PET-MAD-S 1.6 (machine-learned potential) gives P1 Zn2 Zr6 in P-62m a volume of 19.9 Å³/atom.